{"compound": "Mo₅Pt₄ intermetallic", "space_group": "I4/mmm, tetragonal", "method": "r²SCAN", "formation energy [eV/atom]": -0.2}
{"compound": "Tl₂Cu₂HfS₄ (thallium copper hafnium sulfide)", "space_group": "C2/m, monoclinic", "method": "PET-MAD-S 1.6 (machine-learned potential)", "formation energy [eV/atom]": -0.9}
{"compound": "CaPtH4", "space_group": "Immm", "method": "PET-OMat-S+D3(BJ) (machine-learned potential)", "formation energy [eV/atom]": -0.5}
{"compound": "SrMn2SiGe", "space_group": "Cmcm", "method": "SevenNet-l3i5 (machine-learned potential)", "remark": "doubtful: it relaxed to a cell whose proportions differ from the given one's by over 8%", "formation energy [eV/atom]": -0.4}
{"compound": "ScV₂Ga₄ intermetallic", "space_group": "I4/mmm, tetragonal", "method": "PBEsol", "formation energy [eV/atom]": -0.5}
{"compound": "Co₂Cu₅Al intermetallic", "space_group": "Pmm2, orthorhombic", "method": "MACE-MPA-0 (machine-learned potential)", "formation energy [eV/atom]": 0.0}
{"compound": "Ta₅W₃ intermetallic", "space_group": "Im3̄m, cubic", "method": "r2SCAN+D3(BJ)-ATM+SOC", "formation energy [eV/atom]": -0.1}
{"compound": "Zr₄Pd₃PtIn₈ intermetallic", "space_group": "I4/mmm, tetragonal", "method": "HSE06", "remark": "doubtful: it includes the strain energy of another functional's geometry", "formation energy [eV/atom]": -0.6}
{"compound": "6H-Ba₄Ta₂O₉", "space_group": "P6₃/m, hexagonal", "method": "LDA", "remark": "doubtful: it includes the strain energy of another functional's geometry", "formation energy [eV/atom]": -3.3}
{"compound": "Zr₄VN₄ (zirconium vanadium nitride)", "space_group": "I4/m, tetragonal", "method": "PBEsol", "formation energy [eV/atom]": -1.7}
{"compound": "RbAuSeS₂", "space_group": "C2/c, monoclinic", "method": "WC", "remark": "doubtful: it includes the strain energy of another functional's geometry", "formation energy [eV/atom]": -0.4}
{"compound": "Y₂Ni₃Cu intermetallic", "space_group": "P6₃/mmc, hexagonal", "method": "r2SCAN+rVV10", "formation energy [eV/atom]": -0.3}